Simulation summary

With AMSET, without screening, in r2SCAN with spin-orbit coupling, we obtain for MgTe (space group F-43m) (temperature: 600, carriers: electrons, doping: 19) a μe (AMSET, 600 K) of 55 cm² V⁻¹ s⁻¹, a Seebeck coefficient calculated with AMSET at 600 K and an electron concentration of 10¹⁹ cm⁻³ of -283 uV/K and a peak n-type thermoelectric power factor S²σ at 600 K from AMSET of 11.2 μW/(cm K²).